## a-In–Ga–Zn–O with cation ratio In:Ga:Zn = 2:1:2, Zn atom (bonded to 4 O; 3.79 Å from the defect) at an O vacancy holding two H (charge +2; as one H on metal and a hydroxyl; the missing O was bonded to 2 In and 1 Zn; nearest metals In at 1.8 Å, Zn at 2.5 Å, Zn at 2.7 Å, In at 2.8 Å and Zn at 3.2 Å)
r²SCAN results
remark: such values missed their lab check; a learned potential made the glass; the structure isn't a minimum in HSE06; includes a lasting rearrangement of the glass
⁶⁷Zn NMR quadrupolar coupling parameter C_Q: 26.6 MHz
asymmetry parameter η of the electric field gradient tensor: 0.84

## gaseous Hf2(C6H15NSi)2(NMe2)4 in the saturated vapor over solid Hf2(C6H15NSi)2(NMe2)4 (C6H15NSi has SMILES CC[Si]([N-2])(CC)CC), P21/c molecular solid, 2 f.u. in each primitive cell, hypothetical packing borrowed from the analogous titanium compound
r2SCAN+rVV10//rev-vdW-DF2 results
remark: the same calculation in rev-vdW-DF2 missed its lab check on differences between like compounds; melting and decomposition are ignored
vapor mole fraction yi at P_sat = 1 Torr: 1

## the reaction cyclo[C(CHC)CH(O)CHCHCH]* → cyclo[C(CHC)CH(O)CHCCH]* + H* on Rh(100)
optB88-vdW//rev-vdW-DF2 results
remark: the same calculation in rev-vdW-DF2 missed its lab check
reaction barrier measured from the adsorbed reactant: 1.07 eV

## diplatinum silicide (Pt₂Si) (#139), freestanding 0.66-nm-thick (101)-oriented thin film, 6-atomic-layer slab, both surfaces Pt-terminated, unrelaxed spacing of 0.82 Å to the subsurface Si layer, T = 300 K, transport along [11̄1̄]
r²SCAN results
remark: not checked against measurements
G_ball/W: 4.18 G₀/nm
ballistic conductance normalised to cross-sectional area: 0.492 ×10¹⁵ S/m²
area-normalized ballistic conductance relative to bulk: 0.612
conductivity ratio σ/σ_bulk assuming equal, constant relaxation times: 0.544

## indium phosphide (InP) (#216), P vacancy at the In-core 90° Shockley partial, Burgers vector 1/6⟨112⟩, line along ⟨110⟩, glide plane (111), core structure: glide set, with the double-period reconstruction, one defect per 16.7 Å of line
r²SCAN results
remark: this method missed its lab check in Si
defect–dislocation binding energy for q = 0, positive for attraction: 1.36 eV

## HfO₂/SiO₂/Si₀.₇₅Ge₀.₂₅(001) (channel strained to Si), added F atom (bonded to 1 Si at 1.61 Å; 0.7 Å into the amorphous SiO2 from the Si0.75Ge0.25/SiO2 interface at the channel's lower face) at a Si dangling bond (backed by two Ge and one Si) with added F (charge 0; at the Si0.75Ge0.25/SiO2 interface at the channel's lower face) in a stack
PBEsol ΔSCF on HSE06 geometries results
remark: atoms' shifts narrowly missed their lab check; one small model of the interface; the alloy is an ordered stand-in
fluorine 1s core-electron binding energy (ref. Si₀.₇₅Ge₀.₂₅ VBM, single-line experimental calibration): 685.81 eV

## gaseous ZrBr4, name: zirconium tetrabromide
binary-encounter-Bethe (BEB) theory on G0W0 levels//ωB97X-D3(BJ) results
remark: not checked against measurements
Maxwellian EII rate coefficient at kT_e = 2 eV: 5.7e-16 m³/s
Maxwellian EII rate coefficient at kT_e = 3 eV: 5.2e-15 m³/s
Maxwellian EII rate coefficient at kT_e = 5 eV: 3.4e-14 m³/s
Maxwellian EII rate coefficient at kT_e = 10 eV: 1.7e-13 m³/s

## reaction Mo((CH3)3CN)2(NH3)* → Mo((CH3)3CNH)((CH3)3CN)(NH2)* on Mo/N-terminated β-Mo2N(001)
optB88-vdW//rev-vdW-DF2 results
remark: this method puts whole depositions too far uphill; the program warned about an electronic state
surface reaction energy ΔE, each adsorbate in its own cell: -0.46 eV

## a-In–Ga–Zn–O with cation ratio In:Ga:Zn = 2:1:3, Zn atom (bonded to 4 O; 3.75 Å from the defect) at an O vacancy (charge 0; the missing O was bonded to 2 In and 2 Zn; nearest metals In at 1.3 Å, Zn at 2.1 Å, In at 2.4 Å, Zn at 3.1 Å and Zn at 3.1 Å)
r²SCAN results
remark: not checked against measurements; a learned potential made the glass; with the core hole its sign may differ
Zn 1s binding energy shift in the initial-state approximation, relative to the Zn mean in the pristine film: 0.07 eV
ΔEB(Zn 1s, initial state) with respect to the same site in the defect-free cell: 0.08 eV

## α-cristobalite SiO₂(101) surface with 4.9 single silanol groups per nm², band of the Si-O stretch of O bonded to Hf and Si (mixed with the Hf-O stretch of O bonded to Hf and Si; one mode per cell) at the reacting site before the step Hf-O-H* + TiCl4 → Hf-O-TiCl3* + HCl (earlier: HfCl4 binds at O-H and loses Cl as HCl, then H2O replaces the grafted group's Cl with OH, releasing HCl (three times)), 1.6 nm² supercell
GGA-PBEsol results
mean length of the bonds involved in the stretch: 1.619 Å

## bare (010) surface of β-Ga₂O₃, etch step *OH + *OH → *O + H2O(g) (H2O forming from OH and a neighbouring OH; once the site has reacted with 2 HF), 1.37 nm² supercell
HSE06-D3(BJ)//r2SCAN+rVV10 results
remark: the initial surface may have a lower form; the surface is metastable, as it has a lower form
calculated electronic band gap of the thin slab prior to the step, with surface states included: 2.96 eV
slab valence band maximum (VBM) including surface states, relative to vacuum, before reaction: -7.17 eV
E_LUMO (slab, before reaction, vs. vacuum): -4.20 eV

## AlI₃ adsorbate on Al-terminated Al₃Ti(110) bearing 6.4 I atoms nm⁻², 1.4 nm² surface supercell
r2SCAN+rVV10//rev-vdW-DF2 results
remark: the same calculation in rev-vdW-DF2 missed its lab check on clean surfaces; the layer rearranges into a higher form than its reference, and a lower one may exist; an adsorbed state may be short-lived; it may split as it lands; the layer has a lower arrangement that the search missed
adsorption energy (negative values indicate binding): 0.78 eV
change in E_ads with respect to the pristine surface (positive = less strongly bound): 3.25 eV

## β-Si₃N₄(0001) surface terminated with 6.0 NH₂ and 6.0 NH per nm², band of the antisymmetric deformation of CH3 bonded to C (mixed with the antisymmetric deformation of CH3 bonded to N; 3 modes per cell) at the reacting site before the step N-Hf(NH2)(NEtMe)2* + NH3 → N-Hf(NH2)2(NEtMe)* + HNEtMe (earlier: Hf(NEtMe)4 binds at N-H and loses NEtMe as HNEtMe, then NH3 replaces the grafted group's NEtMe with NH2, releasing HNEtMe), 1.5 nm² supercell
r2SCAN+rVV10 results
remark: such values missed their lab check in r2SCAN+rVV10
position of the band's lowest-lying mode in the harmonic approximation: 1468 cm⁻¹
highest harmonic normal-mode frequency within the band: 1486 cm⁻¹

## cadmium-doped wurtzite ZnS (41.7% of cation sites), zero stress, one Zn₂₈Cd₂₀S₄₈ special quasirandom structure (SQS), single-domain
LDA results
remark: not checked against measurements
e33: 0.32 C m⁻²
e31: -0.21 C m⁻²
e15: -0.15 C m⁻²
e31,f: -0.34 C m⁻²

## MgO (Fm-3m), Ni on Mg's site, charge -1, spin 1/2, about D2h symmetry, nucleus: Mg with 6 O at 2.05 to 2.11 Å, 4.2 Å from the atom with the most spin, mean of 2 alike
r2SCAN on HSE06 geometries results
remark: the isotropic part lacks core polarization
isotropic part of the ²⁵Mg hyperfine tensor: -1.90 MHz
axial component b of the ²⁵Mg hyperfine tensor (A∥ = A_iso + 2b): -0.19 MHz

## Al/H co-substituted polar orthorhombic HfO₂, Al at 6.25% of the cation sublattice and H at 3.12% of the anion sublattice, stress-free boundary conditions, one quasirandom Hf₃₀Al₂O₆₂H₂ simulation cell, whole-cell polarization switching that swaps polar and spacer layers
r²SCAN results
remark: not checked against measurements; another path to the same state is lower
energy barrier for polarization reversal: 69.9 meV per formula unit